Calculated properties

r2SCAN+rVV10 run on amorphous InGaZnO4, reaction Zn-O + H2 → Zn-H + H-O of one molecule with one Zn-O bond, at one 2.06 Å bond picked as typical, with the attacked Zn bonded to 5 O, and the leaving O to 2 Zn and 2 In at angles of 84°, 115° and 138° to the bond, in the product (remark: a learned potential made the glass; other bonds change too; reducing the cations instead may be far more favourable) finished: net charge on the attacked Zn by Bader partitioning = 1.15 e, Bader charge of the leaving oxygen = -1.29 e, atoms-in-molecules (AIM) net charge of the molecule's attacking hydrogen = -0.42 e, Bader charge on the transferred H atom = 0.57 e
DFT-PBEsol run on bare (0001) facet of β-phase Si₃N₄, band of the rock of CH3 bonded to N (mixed with the rock of CH3 bonded to C; the 3rd highest in wavenumber of 3 such; 2 modes per cell) at the reacting site after the step Hf(NEtMe)4 → Hf(NEtMe)3* + NEtMe*, cell area 1.5 nm² (remark: not checked against measurements; the product may have lower forms; rough, from few k-points) finished: infrared band strength per cell, summed over the two in-plane axes = 4.3 km/mol
HSE06 at r2SCAN's lattice run on 4H-SiC, Cl_C–Ti_Si complex, polytype 4H, total charge Q = -1, local symmetry Cs (remark: the ground state's spin is unsure) finished: mean Cl–Si distance (defect Cl to 2 Si neighbours) = 2.236 Å
PBEsol ΔSCF on HSE06 geometries run on amorphous Al₂O₃ film on amorphous SiO₂, O atom (bonded to 1 Si at 1.61 Å and 1 Al at 1.75 Å with an angle of 118°; 2.4 Å from the defect's centre; 0.4 Å into the amorphous SiO2 from the interface) at an O vacancy with added H (charge -1; 1.4 Å into the amorphous Al2O3 from the interface) in a stack (remark: atoms' shifts narrowly missed their lab check; one small model of the interface; includes a wider rearrangement of the stack; includes this model's interface dipole) finished: O 1s CLS vs. mean BE inside defect-free a-Al₂O₃ = -0.21 eV, initial-state contribution to the O 1s core-level shift relative to the mean line position inside defect-free amorphous Al₂O₃ = -0.34 eV, O 1s final-state shift, referenced to the mean peak position in the interior of the pristine amorphous Al₂O₃ = 0.13 eV
harmonic transition-state theory on optB88-vdW//rev-vdW-DF2 run on the reaction MoH2Cp2* + O* → MoH2(Cp)* + cyclo[CH(O)CHCHCHCH]* on Mo(110) precovered with 11.4 O per nm², 1.75 nm² cell (remark: the same calculation in rev-vdW-DF2 missed its lab check on clean surfaces' barriers; an adsorbate's ring lies on the surface, and has nearly left its metal; the layer rearranges into a lower form than its reference; the layer has a lower arrangement that the search missed; the barrier may be far too high, as the path may not begin at the reactant's lowest pose; the barrier may be too low, as DFT didn't follow the whole path; DFT didn't follow the whole path; may be too fast, as any rise to the separated fragments isn't counted) finished: 200 °C forward rate constant per site at unit coverages, log10(k/s⁻¹) = -7.6, 300 °C forward rate constant per site at unit coverages, log10(k/s⁻¹) = -3.9, 400 °C forward rate constant per site at unit coverages, log10(k/s⁻¹) = -1.4
DD-r2SCAN run on MgO, B_Mg–Sc_Mg complex, lowest-energy configuration for each charge state (remark: the supercell may bias an open shell's anisotropy; not checked against measurements) finished: min. slope of formation energy vs. (001) biaxial tensile strain across orientational variants of the defect, q = +1, E_F = VBM = -96 meV/%, (dE_f/dε_∥)_max over orientations, (001) biaxial strain, tension positive, q = +1, E_F = E_VBM = -75 meV/%, lowest slope of formation energy vs. tensile strain among defect orientations, uniaxial stress along [110], charge +1, Fermi level at the valence band maximum = -79 meV/%, upper limit over orientations of the formation energy vs. tensile strain slope, uniaxial stress along [110], charge +1, Fermi energy at the valence band edge = -11 meV/%
r2SCAN ΔSCF run on GaP, S_P–Zn_Ga complex, charge 0, atom: Zn with 3 P at 2.33 Å and 1 S at 2.49 Å, part of the defect (remark: such values missed their lab check, which had only other elements; one k-point can split like atoms by about 0.3 eV) finished: Zn 2p core-level shift with respect to Zn_Ga in the -1 charge state = 0.60 eV, Zn 2p initial-state CLS vs. Zn_Ga (q = -1) = 0.43 eV, Zn 2p XPS shift due to final-state effects (referenced to zinc substituting for gallium in the -1 charge state) = 0.17 eV
RPBE on rescaled r2SCAN geometries run on Co (Fm-3m), Ti-Ti pair (Ti on Co's site), 108-site supercell, 4.98 Å apart, on lattice sites 4.97 Å apart, sharing 1 host neighbour, parallel moments (remark: the same calculation in r2SCAN missed its lab check on indium's pairs in Cu and Ag) finished: binding energy (positive for attraction) = 0.027 eV
DFT-r2SCAN run on an extra Y atom in amorphous La2O3, charge +3, mean over cells (remark: not checked against measurements; a learned potential made the glass; a saddle is unconfirmed; the glass settles at the lowest site, which raises the barrier; a lower path may be missing) finished: overall barrier to travel 10 Å from the most stable position = 5.66 eV
PBEsol ΔSCF on r2SCAN+rVV10 geometries run on H/Si(100)-(2×1) (1 ML, one H per dimer atom), Ni atom (in C8H18N2Ni; bonded to H and 2 N, and to 2 Si of the surface) of the adsorbed product of the step Si-H* + Ni(iPr-amd)2 → Si-Ni(iPr-amd)* + HiPr-amd (iPr-amd = N,N'-diisopropylacetamidinato), surface coverage 0.85 nm⁻² (remark: not checked against measurements; the product may have lower forms; less sure for a transition metal in a compound) finished: nickel 2p3/2 core-electron binding energy shift (ΔCEBE) from Ni bonded to 4 C in gaseous Ni(CO)₄ = -4.16 eV
transition-state theory with Eckart tunneling on CCSD(T)//ωB97X-D3(BJ) run on gas-phase silylation reaction CuI + SiHCl₃ → Cu(SiCl₃) + HI (remark: not checked against measurements; its basis overbinds saddles with such heavy atoms, so the barrier is probably too low) finished: log10 of the bimolecular rate constant in cm³/(molecule·s) at 100 °C (high-pressure limit) = -23.2, log10 of the bimolecular rate constant in cm³/(molecule·s) at 200 °C (high-pressure limit) = -20.6, log10 of the bimolecular rate constant in cm³/(molecule·s) at 300 °C (high-pressure limit) = -19.1, log10 of the bimolecular rate constant in cm³/(molecule·s) at 400 °C (high-pressure limit) = -18.2
DFT-PBEsol run on hydroxylated α-Al₂O₃(0001) (15.3 bridging OH/nm²), band of the O-H stretch of weakly hydrogen-bonded OH bonded to two Al (the lower in wavenumber of 2 such; one mode per cell) at the reacting site before the step O-SiMe3* + TiCl4 → O-TiCl3* + SiMe3Cl (earlier: SiMe3(NMe2) binds at O-H and loses NMe2 as HNMe2), cell area 1.4 nm² (remark: not checked against measurements; rough, from few k-points) finished: infrared band strength per cell, summed over the two in-plane axes = 47 km/mol